Q: What does HSE06 at r²SCAN's lattice give for interstitial C in zinc-blende GaAs (F-43m, no. 216) (charge state 0, Cs symmetry, close to C2v) (remark: the ground state's spin is unsure)?
A: The C–As bond length at the defect (64-site supercell, single k-point) is 1.835 Å.

Q: What does LC-ωPBE-D3(BJ)/SMD//B3LYP-D4 give for aqueous-phase scission of the germanium–oxygen bond in Ge(OH)F2-OGe(OH)3 (a molecular model for GeO2) by the HF2⁻ ion (with 3 extra explicit water molecules and 1 M etchant, via an associative route) (remark: this method missed its lab check)?
A: The ΔG‡(TS4) vs. separated reactants, Ge-F forms, H transfer, 25 °C is -8.1 kJ/mol, the relative Gibbs energy of intermediate 4 (adduct, 25 °C, separated reactants taken as zero) is -44.2 kJ/mol, the ΔG (separated reactants → TS5, H transfer, T = 25 °C) is -30.5 kJ/mol, the relative Gibbs energy of intermediate 5 (adduct, 25 °C, separated reactants = 0) is -39.6 kJ/mol and the G_rel of the 6th TS (Ge–O bond scission, T = 25 °C, zero at separated reactants) is -18.9 kJ/mol.

Q: What does r²SCAN on HSE06 geometries give for Ga incorporated on the In sublattice complexed with C incorporated on the O sublattice in bixbyite In2O3 (Ia-3, no. 206) (charge +3, spin 1/2, on the In site with 6 O at a mean 2.19 Å, about C1 symmetry, nucleus: C with 2 O at 1.27 Å and 1 Ga at 1.91 Å, part of the defect, 4.35 Å from the atom with the most spin) (remark: probably depends on the cell's size; in a test radical the isotropic part was over 25% off the all-electron value)?
A: The isotropic ¹³C hyperfine coupling constant is 16.3 MHz and the anisotropic ¹³C HFC A_aniso (A∥ = A_iso + 2A_aniso) is 2.90 MHz.

Task: estimate the B3LYP-D4/C-PCM result for TS2 (aqueous Si–Ge cleavage by OH⁻, Si(OH)2F-GeH3 cluster model of SiGe) (3 further explicit waters, etchant at 1 mol/L, associative path; at this point: Si-Ge breaks).
Answer: Si–Ge distance to the leaving group 2.963 Å and absolute value of the imaginary frequency 108 1/cm

Task: estimate the DD-r²SCAN result for P incorporated on the S sublattice in zinc-blende ZnS (F-43m, no. 216) (μ_tot(q = +1) = 0 μB, μ_tot(q = 0) = 1 μB) (remark: a lower electronic state was found; such values missed their lab check).
Answer: vertical transition energy for radiative electron capture, initial charge state +1 0.39 eV and vertical excitation energy from the VBM to the defect level, initial charge state +1 3.54 eV

Q: What does r²SCAN on HSE06 geometries give for Li incorporated on the Ga sublattice complexed with Fe incorporated on the Ga sublattice in hexagonal GaN (charge -1, spin 3, about Cs symmetry, nucleus: Ga with 4 N at 1.94 to 1.95 Å, 3.21 Å from the atom with the most spin, mean of 2 alike) (remark: a state with opposed spins is lower; not HSE06's ground state)?
A: The nuclear quadrupole coupling constant (NQCC) of gallium-69 is -2.22 MHz and the Voronoi atomic spin population ρ is 0.010 electrons.

Q: What does r²SCAN-D4//ωB97X-D3(BJ) give for the gas-phase dissociative ionization e⁻ + CoCp(thf) → CoCp + THF⁺ + 2 e⁻ (thf: tetrahydrofuran) (remark: not checked against measurements)?
A: The E_th (thermochemical, 0 K) is 10.14 eV.

Q: What does PBEsol on rescaled r²SCAN geometries give for interstitial F in hexagonal VSi2 (P6_222, no. 180) (HF/H2 atmosphere at 1 bar per gas, in the absence of compound formation) (remark: not checked against measurements)?
A: The log10 of the fluorine solubility (atoms per host atom) at 100 °C is -62.0, the log10 of the fluorine solubility (atoms per host atom) at 400 °C is -36.5 and the log10 of the fluorine solubility (atoms per host atom) at 800 °C is -24.6.

Task: estimate the r²SCAN result for magnesium and tin co-doped zinc blende GaN, 8.33 at.% Mg and 8.33 at.% Sn on the cation sublattice (relaxed lattice parameters and positions (zero stress), one Ga40Mg4Sn4N48 SQS, no configurational averaging) (remark: not checked against measurements).
Answer: lattice parameter a 4.551 Å

Task: estimate the PBEsol on HSE06 geometries result for N incorporated on the O sublattice complexed with Mg incorporated on the Al sublattice in alpha-Al2O3 (charge +1, spin 1/2, about C1 symmetry, nucleus: Al with 5 O at 1.85 to 1.97 Å and 1 N at 1.93 Å, 1.93 Å from the atom with the most spin).
Answer: ²⁷Al C_Q -5.50 MHz and Voronoi atomic spin population ρ -0.002 electrons

Q: What does r²SCAN give for Mg on Hf's site next to interstitial H in monoclinic HfO2 (P21/c) (net spin 1 μB at charge -2 and 0 μB at charge -3, in a metastable form at charge -2) (remark: one charge is never the lowest (negative U); the pair isn't bound at some charges)?
A: The ΔQ (-2/-3) is 4.88 amu^½ Å and the ΔR_max between charge states -2 and -3 is 0.92 Å.

Q: What does HSE06 give for C_i point defect near the interface of a-HfO2 on a-In3GaZn2O8 (0.9 Å into the amorphous In3GaZn2O8 from interface 2, bonded to 3 O at charge +4, bonded to 1 In + 2 O at charge +2) (remark: one site in one model; a metastable level; the glass itself may hold the carrier; includes a wider rearrangement of the stack; not converged with the cell's size; this method missed its lab check; includes rebonding)?
A: The ΔQ (+3/+2) is 36.6 amu^½ Å.

Task: estimate the transition-state theory with Eckart tunneling on ωB97M-V//ωB97X-D3(BJ) result for the gas-phase reaction MoH2Cp2 + SiF(OH)(OSiH3)2 → MoH(OSiF(OSiH3)2)Cp2 + H2 (second reactant: a molecular model of a silanol beside a fluoride; surface modeled: silica) (remark: not checked against measurements).
Answer: log₁₀ reaction probability per collision (100 °C, high-pressure limit) -26.7, log₁₀ reaction probability per collision (200 °C, high-pressure limit) -22.5, log₁₀ reaction probability per collision (300 °C, high-pressure limit) -19.8 and log₁₀ reaction probability per collision (400 °C, high-pressure limit) -17.8

Task: estimate the PBEsol result for diffusion of Cl along the Cu(111)–α-quartz SiO2(0001) coincidence boundary, SiO2 being O-terminated (4:1 surface unit cells, twist angle 0°, in-plane strain in SiO2 of 2.8% and 2.8%) (remark: the same calculation in r2SCAN missed its lab check; an idealized interface).
Answer: ΔE_sub of Cl relative to the most stable Cl state there 0.10 eV, E(Cl_Cu + V_Cu pair) − E(most stable Cl state there) 0.00 eV and energy penalty for Cl as an interstitial or interstitialcy relative to its most stable state there 0.23 eV

Q: What does rev-vdW-DF2 give for Sb3 adsorbed on single-layer 1T-PtSe2 (putative global minimum, unreacted with the surface) (remark: the same calculation in r2SCAN+rVV10 missed its lab check; the intact adatom is only metastable)?
A: The energy released per atom when isolated adatoms aggregate into the cluster (positive if exothermic) is 1.42 eV and the adatom detachment energy (one atom, final state an isolated adatom) is 2.04 eV.

Task: estimate the rev-vdW-DF2 result for HCOO adsorbed on Ir(211) precovered with 1.6 (MeCp) per nm² (1.82 nm² cell).
Answer: closest O(ads)–Ir(surf) contact 2.09 Å, r(O–C) within the adsorbate 1.27 Å and r(C–H) within the adsorbate 1.10 Å

Q: What does r²SCAN+rVV10 give for a shorted capacitor of tetragonal (P4mm) PbZr0.5Ti0.5O3 (001) between Rh-ended RhAl(001) electrodes (16 cation planes thick, ending in (Zr,Ti)O2 below and PbO above, ordered alloy, CsCl-type RhAl strained to fit the film, abrupt single-domain model, polarized away from the top interface, at the interface that the polarization points toward) (remark: not checked against measurements; the electrode is strained by up to 5.2%)?
A: The interface distance d from the film's terminal cations to the electrode's first atomic layer is 1.90 Å, the interface-plane rumpling on the electrode side is 0.01 Å, the σ_Bader (electrode half next to the interface) is -1.03 e/nm², the average Bader charge of the film's outermost O atoms is -1.23 e and the maximum height of the film's O atoms above its outermost cation plane is -0.30 Å.

Q: What does ωB97M-V/SMD//B3LYP-D4 give for the first TS on the Si–N cleavage pathway for attack of HF together with H3O⁺ on the SiCN model cluster SiF3-N(CH3)SiH3 in water (3 further explicit waters, etchant at 1 mol/L, its parts already together, associative path; at this point: Si-F forms and H transfer)?
A: The WBI of the Si–N bond to the leaving group is 0.82, the intrinsic atomic orbital partial charge on the central silicon atom is 2.02 e, the leaving-nitrogen IAO charge is -1.04 e and the Wiberg bond order of the Si–F bond being formed is 0.16.

Task: estimate the r²SCAN+rVV10 result for one CO molecule in GeSe2 (amorphous) (in the limiting constriction of one cell, whose centre lies 2.15 Å from the nearest atom of the undistorted network, shortest contact 3.03 Å for C···Se) (remark: a learned potential made the glass).
Answer: distance covered in the barrier-crossing hop 5.5 Å, maximum net displacement of a glass atom in the jump over the barrier 1.2 Å, single-hop migration barrier from the shallower site (coarser settings) 0.01 eV and E_TS − E(deeper site) for that single hop at coarser settings 0.69 eV

Task: estimate the r²SCAN ΔSCF on r²SCAN+rVV10 geometries result for a surface Ni atom (bonded to 9 Ni, and to N of the adsorbate; 0.1 Å above the adsorbate-free surface's top heavy atom; one of 4 alike) beside the adsorbed product of the step N2H4 → NH2* + NH2* (N2H4 dissociates at its N-N bond) on clean Ni(111) surface (surface concentration Γ = 1.20 nm⁻²) (remark: the product may have lower forms; about the mean of a spin-split line).
Answer: XPS chemical shift of Ni 2p3/2 from the substrate component 0.11 eV, initial-state term of ΔE_B(Ni 2p3/2) relative to the substrate line -0.17 eV and Ni 2p3/2 final-state shift vs. the substrate line 0.28 eV

Task: estimate the rev-vdW-DF2 on r²SCAN+rVV10 geometries result for one Ar atom in Sc2O3 (amorphous) (in the limiting constriction of one cell, whose centre lies 2.05 Å from the nearest atom of the undistorted network, shortest contact 2.46 Å for Ar···O) (remark: not checked against measurements; a learned potential made the glass; bonds of the glass change; the gas only turns or shifts at the saddle; a lower path may be missing).
Answer: energy barrier for permeation from the gas phase to the highest saddle point on the most favourable path through the glass 4.64 eV and energy barrier for diffusion along the easiest path through the glass (highest point minus lowest-energy site) 2.42 eV

Q: What does r²SCAN+rVV10 give for CF2 on AlN(10-10) capped by one F per surface Al and one H per surface N (coverage 1.08 per nm², reacted: CF3 (with F from the surface, on Al)) (remark: not checked against measurements; other products may be lower)?
A: The adsorption energy with surface reaction, referenced to the gas-phase molecule (exothermic negative) is -0.52 eV.

Task: estimate the r²SCAN result for a free-standing 0.59 nm diameter [111] nanowire of Mo3Si (Pm-3n) (16 atoms per repeat, as Mo12Si4, 300 K, current along the wire) (remark: not checked against measurements; magnetic here, unlike the bulk, perhaps spuriously; functionals differ widely on its moments; gapped, so only thermal carriers conduct and the value is very unsure).
Answer: Sharvin conductance 0.0149 G₀, area-normalized ballistic conductance 0.0042 ×10¹⁵ S/m², conductance per unit cross section relative to bulk in the ballistic limit 0.0054 and electrical conductivity normalized to the bulk value for the same constant relaxation time 0.0007

Task: estimate the harmonic transition-state theory on rev-vdW-DF2 result for the reaction Al(C2H5)* + H* → Al* + C2H6* on Al-terminated Ni2Al3(10-11) (remark: this method missed its lab check on barriers).
Answer: log10 of the forward reaction rate per site in s⁻¹ at unit coverages and 200 °C -4.5, log10 of the forward reaction rate per site in s⁻¹ at unit coverages and 300 °C -1.5, log10 of the forward reaction rate per site in s⁻¹ at unit coverages and 400 °C 0.7 and base-10 logarithm of the per-site reverse rate constant in s⁻¹ at 300 °C and unit coverages -0.6